Relaxed structures from a DFT study of the reaction MoH2Cp2* → MoHCp2* + H* on Mo(110) precovered with 11.4 O per nm²

They can include metastable forms and reference structures, such as a clean host or a free molecule. Learned potentials proposed many of the starting structures, and made any amorphous part.

A slab (Mo100O20), relaxed in rev-vdW-DF2 with the first 50 atoms held:
120
Lattice="13.6343 0 0 -4.5448 12.8545 0 0 0 25" pbc="T T F"
Mo 0 0 6
Mo 2.727 0 6
Mo 5.454 0 6
Mo 8.181 0 6
Mo 10.907 0 6
Mo -0.909 2.571 6
Mo 1.818 2.571 6
Mo 4.545 2.571 6
Mo 7.272 2.571 6
Mo 9.998 2.571 6
Mo -1.818 5.142 6
Mo 0.909 5.142 6
Mo 3.636 5.142 6
Mo 6.363 5.142 6
Mo 9.089 5.142 6
Mo -2.727 7.713 6
Mo 0 7.713 6
Mo 2.727 7.713 6
Mo 5.454 7.713 6
Mo 8.181 7.713 6
Mo -3.636 10.284 6
Mo -0.909 10.284 6
Mo 1.818 10.284 6
Mo 4.545 10.284 6
Mo 7.272 10.284 6
Mo 0.909 1.286 8.226
Mo 3.636 1.286 8.226
Mo 6.363 1.286 8.226
Mo 9.089 1.286 8.226
Mo 11.816 1.286 8.226
Mo 0 3.856 8.226
Mo 2.727 3.856 8.226
Mo 5.454 3.856 8.226
Mo 8.181 3.856 8.226
Mo 10.907 3.856 8.226
Mo -0.909 6.427 8.226
Mo 1.818 6.427 8.226
Mo 4.545 6.427 8.226
Mo 7.272 6.427 8.226
Mo 9.999 6.427 8.226
Mo -1.818 8.998 8.226
Mo 0.909 8.998 8.226
Mo 3.636 8.998 8.226
Mo 6.363 8.998 8.226
Mo 9.089 8.998 8.226
Mo -2.727 11.569 8.226
Mo 0 11.569 8.226
Mo 2.727 11.569 8.226
Mo 5.454 11.569 8.226
Mo 8.181 11.569 8.226
Mo 8.136 0.024 10.444
Mo 9.996 2.615 10.445
Mo 2.715 7.711 10.425
Mo 5.414 7.737 10.428
Mo 1.782 10.27 10.389
Mo 4.494 10.301 10.447
Mo 2.724 0.001 10.465
Mo 5.451 0.008 10.467
Mo 10.87 0.02 10.471
Mo 13.618 0.013 10.474
Mo -0.91 2.587 10.466
Mo 1.822 2.562 10.466
Mo 4.552 2.56 10.463
Mo 7.252 2.575 10.5
Mo 0.907 5.143 10.469
Mo 3.629 5.143 10.455
Mo -1.828 5.173 10.464
Mo 6.33 5.163 10.472
Mo 9.058 5.2 10.455
Mo -0.013 7.725 10.473
Mo 10.884 7.746 10.465
Mo 8.124 7.76 10.468
Mo -0.922 10.298 10.474
Mo 7.22 10.32 10.476
Mo 9.968 10.31 10.47
Mo 1.718 6.378 12.647
Mo 4.397 6.486 12.644
Mo 3.563 8.974 12.56
Mo 2.617 11.39 12.587
Mo 5.298 11.809 12.638
Mo 3.664 1.239 12.7
Mo 0.869 1.325 12.716
Mo 11.778 1.4 12.726
Mo 9.123 1.604 12.666
Mo 2.665 3.821 12.705
Mo -0.08 3.885 12.724
Mo 5.381 3.895 12.688
Mo 10.833 3.997 12.703
Mo 8.109 4.071 12.698
Mo -1.029 6.45 12.719
Mo 7.088 6.615 12.717
Mo 9.86 6.553 12.697
Mo 0.88 8.905 12.67
Mo -1.941 9.01 12.708
Mo 8.955 9.113 12.717
Mo 6.202 9.163 12.652
Mo -0.028 11.472 12.67
Mo -2.814 11.603 12.721
Mo 8.067 11.678 12.727
Mo 6.52 1.129 12.901
O 3.572 12.815 13.637
O 5.144 2.153 13.809
O 4.054 4.894 13.836
O -0.431 9.858 13.842
O 2.331 2.185 13.882
O -0.434 2.269 13.916
O 10.506 2.373 13.924
O 7.792 2.457 13.879
O -1.383 4.834 13.918
O 1.361 4.792 13.875
O 9.515 4.936 13.894
O 6.731 4.981 13.851
O 0.454 7.319 13.869
O -2.339 7.382 13.904
O 8.486 7.483 13.876
O -3.242 9.959 13.899
O 7.524 10.028 13.863
O -1.29 12.437 13.864
O -4.122 12.537 13.902
O 6.691 12.607 13.872
